Computed values

* La3Ir2Pt2Ge4 in Immm, 193Ir Mössbauer spectrum: DFT (r2SCAN) chemical isomer shift of Ir relative to iridium metal -0.47 mm/s
* LaScTiIr2 in I-4m2, #119, 193Ir Mössbauer spectroscopy: DFT (r2SCAN) chemical isomer shift of Ir relative to iridium metal 2.69 mm/s
* Ni2IrZn6 in P-3m1, 193Ir Mössbauer spectrum: DFT (r2SCAN) chemical isomer shift of Ir relative to iridium metal -0.54 mm/s
* LiY2IrO6 in P21/c, #14, 193Ir Mössbauer spectroscopy: DFT (r2SCAN) chemical isomer shift of Ir relative to iridium metal 0.07 mm/s
* Y2RhIrSi2 in Pmc21, 193Ir Mössbauer spectrum: DFT (r2SCAN) chemical isomer shift of Ir relative to iridium metal 0.48 mm/s
* ScRuIrSn in F-43m, 193Ir Mössbauer spectrum: DFT (r2SCAN) chemical isomer shift of Ir relative to iridium metal -0.65 mm/s, Ir quadrupole splitting 0.00 mm/s
* Y3Rh2IrSn3 in P-62m, 193Ir Mössbauer spectrum: DFT (r2SCAN) chemical isomer shift of Ir relative to iridium metal 0.26 mm/s
* IrSCl in P3m1, #156, 193Ir Mössbauer spectroscopy: r2SCAN+rVV10 chemical isomer shift of Ir relative to iridium metal -0.80 mm/s
* Fe3Ir in Pmmn, #59, 193Ir Mössbauer spectroscopy: DFT (r2SCAN) chemical isomer shift of Ir relative to iridium metal 1.26 mm/s
* Sc6IrAg5 in Immm, #71, 193Ir Mössbauer spectroscopy: DFT (r2SCAN) chemical isomer shift of Ir relative to iridium metal 2.12 mm/s
* Cu6IrO8Cl in Fm-3m, #225, 193Ir Mössbauer spectroscopy: DFT (r2SCAN) chemical isomer shift of Ir relative to iridium metal -1.19 mm/s
* Ba3ScIr2O9 in P-3m1, #164, 193Ir Mössbauer spectroscopy: DFT (r2SCAN) chemical isomer shift of Ir relative to iridium metal -0.83 mm/s
* SrRuIrP2 in I-4m2, #119, 193Ir Mössbauer spectroscopy: DFT (r2SCAN) chemical isomer shift of Ir relative to iridium metal -0.29 mm/s
* Cs2KIrI6 in Fm-3m, #225, 193Ir Mössbauer spectroscopy: r2SCAN+rVV10 chemical isomer shift of Ir relative to iridium metal -1.88 mm/s, Ir quadrupole splitting 0.00 mm/s
* SrIrPdSi2 in I-4m2, #119, 193Ir Mössbauer spectroscopy: DFT (r2SCAN) chemical isomer shift of Ir relative to iridium metal 0.15 mm/s
* Ti3Ir2Pt in P4/mmm, #123, 193Ir Mössbauer spectroscopy: DFT (r2SCAN) chemical isomer shift of Ir relative to iridium metal 1.41 mm/s